We ran r2SCAN on cubic Na2Cd11 intermetallic in Pm-3 and found that its lowest optical phonon frequency is 29 1/cm, its maximum phonon frequency ω_max at the Gamma point (no NAC) is 165 1/cm and its in-phase vibration frequency of Na and its periodic replicas is 134 1/cm.

When orthorhombic scandium aluminum titanium oxide (ScAlTiO5) in Amm2 is calculated with r2SCAN, the modulus of rigidity (G) is 84 GPa and the Young's modulus of elasticity is 218 GPa.

When orthorhombic Al1 C4 Li1 N8 Sr2 in Pbcn is calculated with r2SCANh, the calculated density is 2.95 g/cm3.

When monoclinic Li1 O8 Sb3 in P2_1/c is calculated with r2SCAN, the net magnetic moment μ is 0.00 μB/atom.

When rhombohedral lithium calcium oxide (Li2Ca8O9) in R-3m is calculated with r2SCAN, the compression modulus is 113 GPa.

We ran r2SCAN on Fe3NiPbSb12 in R-3 (no spin) and found that its atomic volume is 22.6 Å³/atom.

When monoclinic bismuth scandium oxide (BiScO4) in P2/c is calculated with r2SCAN, the atomic volume is 12.6 Å³/atom.

When monoclinic magnesium scandium zirconium nitride (MgSc3Zr2N6) in C2/m is calculated with r2SCAN, the spectral width of the transparent region above the lowest plasmon frequency is 1.03 eV, the hyperbolic bandwidth is 0.00 eV, the C*ab is 18, the lightness L* is 50, the a* is -3 and the CIELAB yellow-blue coordinate b* is -18.

When Na6Be3(BO3)4 in R3c is calculated with HSE06, the calculated minimum direct band gap is 4.88 eV.

We ran r2SCAN on orthorhombic B3 C5 Li4 in Pmm2 and found that its calculated density is 2.27 g/cm3, its cohesive energy Ec is 5.56 eV per atom and its N(EF) is 0.066 per eV per atom.

When BaGa2Te4 in P4/nbm (temperature: 300) is calculated with r2SCAN+rVV10, the lattice thermal conductivity along the most conductive direction at 300 K (BTE, r2SCAN) is 2.83 W m-1 K-1, the mean κ_lat at 300 K with no phonon–isotope scattering (r2SCAN phonon BTE) is 1.94 W m-1 K-1, the r2SCAN BTE 4ph share of heat-carrying phonon scattering at T = 300 K is 7.7 %, the κ-weighted median phonon MFP (r2SCAN, BTE, 300 K) is 37.8 nm, the r2SCAN-BTE κl ∥ a at 300 K is 1.46 W m-1 K-1 and the r2SCAN lattice thermal conductivity κL in the b direction at 300 K from the phonon Boltzmann equation is 1.46 W m-1 K-1.

We ran Boltzmann equation in r2SCAN+rVV10 on tetragonal Ag1 In3 Sb2 Te2 in P-4m2 (temperature: 300) and found that its mean relative phonon linewidth at 300 K (dispersion-corrected r2SCAN) is 2.7 % and its proportion of κL due to wave-like phonon tunnelling at 300 K (Boltzmann equation, r2SCAN) is 3.25 %.